We ran transition-state theory on PBEsol on a single Ta adatom at a close-packed step of Rh(100) (remark: the same calculation in r2SCAN+rVV10 missed its lab check on barriers) and found that its hop frequency per pathway on the terrace at 25 °C is 4.3e-12 s⁻¹, its hop frequency per pathway on the terrace at 100 °C is 2.5e-07 s⁻¹, its hop frequency per pathway on the terrace at 250 °C is 0.066 s⁻¹ and its hop frequency per pathway on the terrace at 400 °C is 67 s⁻¹.

We ran DFT-r2SCAN on Pb at the Σ5 (210)[001] symmetric tilt grain boundary in bcc Mo (one solute atom per 0.89 nm²) (remark: this method missed its lab check) and found that its solute segregation energy to the lowest-energy site from a substitutional site in bulk Mo (negative if bound) is -1.49 eV.

We ran harmonic transition-state theory on rev-vdW-DF2 on silicon-assisted abstraction RuCl4* + Si* → RuCl3* + SiCl* on Ru(0001) precovered with 11.8 Si per nm² (A = 1.02 nm²) (remark: this method missed its lab check on clean surfaces' barriers; it may split as it lands; the layer has a lower arrangement that the search missed; the barrier may be too high, as the path starts above the reactants' lowest state; the surface itself rearranges; a lower path, on which other bonds change too, may exist; only an estimate, as no saddle converged; may be too fast, as any rise to the separated fragments isn't counted) and found that its log10 of the forward reaction rate per site in s⁻¹ at unit coverages and 200 °C is -2.9, its log10 of the forward reaction rate per site in s⁻¹ at unit coverages and 300 °C is 0.0 and its log10 of the forward reaction rate per site in s⁻¹ at unit coverages and 400 °C is 2.1.

We ran DFT-r2SCAN on diffusion of the pair of substitutional Mn and a vacancy on Al sites in bulk L12 Al3Sc (remark: not checked against measurements) and found that its migration energy barrier is 1.18 eV.

When the O_N–Si_Al complex in wurtzite aluminium nitride (P6_3mc, no. 186) (charge 0, Cs symmetry, local vibrational mode: the highest of 2, mostly of atoms other than the defect's O and Si, in a phonon gap) is calculated with HSE06 at r2SCAN's lattice (remark: its lab check passed, but had no case like this), the harmonic frequency is 606 cm^-1.

We ran LAK on r2SCAN geometries on an O atom (bonded to 1 Ga and 2 Zn; 3.20 Å from the defect) at interstitial H (charge -1; as a hydroxyl; nearest metals Zn at 2.3 Å, Zn at 2.5 Å, Zn at 2.6 Å, Zn at 2.6 Å and Ga at 2.8 Å) in amorphous Ga-Zn oxide (Ga:Zn = 1:1) (remark: such values missed their lab check; a learned potential made the glass; metals trap two of the electrons) and found that its oxygen-17 quadrupolar coupling C_Q is 3.77 MHz.

We ran DD-RSH-CAM on Ag_Zr in rhombohedral lead zirconate titanate 50/50 (R3m, no. 160) (remark: a further charge may be stable) and found that its lowest stable net charge is -3 e.

We ran rev-vdW-DF2 on the decomposition of adsorbed Mo(NH2)(PF3)5 to adsorbed Mo(PF3)5 and NH2 over the Mo/N-terminated (001) surface of β-Mo2N (remark: this method puts whole depositions too far uphill) and found that its Δ_rE for separately adsorbed species is -1.38 eV.

We ran ωB97M-V/SMD//B3LYP-D4 on the initial intermediate of aqueous acid hydrolysis with H3O⁺ of the Si-O bond in Si(OH)2F-OSi(OH)3, a cluster model for SiO2 (4 further explicit waters, etchant at 1 mol/L, associative path; at this point: adduct) (remark: a structure keeps a stray imaginary mode) and found that its WBI of the Si–O bond to the leaving group is 0.66, its intrinsic atomic orbital (IAO) charge on the Si center is 1.95 e and its IAO charge on the leaving O is -1.02 e.

We ran DD-r2SCAN on Te_O in α-aluminium oxide (R-3c, no. 167) (net magnetization 1 μB (q = +5), 0 μB (q = +4), metastable geometry for q = +4) (remark: it has rearranged away from the named sites; an unsure charge correction; such barriers missed their lab check, and real ones can be far lower) and found that its ΔE_b for hole capture, q = +4 (classical, from potential energy curves along the configuration coordinate) is 0.49 eV and its E_b (Marcus), hole capture, q = +4 is 0.44 eV.

When the reaction O-H* + O-ZrCl3* → (O)2ZrCl2* + HCl (later ligand exchange; following O-H* + ZrCl4 → O-ZrCl3* + HCl; the grafted Zr is bonded to one O and two OH of the surface) on hydroxylated (0001) slab of hexagonal La2O3 bearing 10.0 OH per square nanometer of surface (surface supercell of 1.20 nm²) is calculated with r2SCAN+rVV10 (remark: not checked against measurements), the reaction energy to separated products at the most favourable site found is 1.84 eV.

When an O atom (bonded to C, and to Zn of the surface) of intact adsorbed acetic acid on bare zinc-blende ZnS(110) (coverage 0.82 × 10¹⁴ cm⁻²) is calculated with HSE06 ΔSCF on r2SCAN+rVV10 geometries (remark: its lab check passed, but had no case like this), the O 1s core-level binding energy (CLBE, from the surface's pre-adsorption vacuum level, aligned to one measured peak) is 538.05 eV.